V_O–N complex near the a-HfO2/a-InGaZn4O7 interface, at a depth of 1.0 Å in amorphous HfO2 from interface 1 / DFT (r2SCAN) (remark: one site in one model; the glass itself may hold the carrier; includes a wider rearrangement of the stack; the same calculation in HSE06 missed its lab check) / transition level above valence band of amorphous InGaZn4O7 (+2/+1) 1.10 eV / transition level above valence band of amorphous InGaZn4O7 (+1/-1) 1.25 eV
hafnium substituting for zinc together with added hydrogen near the amorphous Al2O3/amorphous InGaZn4O7 interface, at a depth of 2.3 Å in amorphous InGaZn4O7 from interface 1 / TASK (remark: one site in one model; the glass itself may hold the carrier; the same calculation in HSE06 missed its lab check) / transition level above valence band of amorphous InGaZn4O7 (+3/+1) 1.70 eV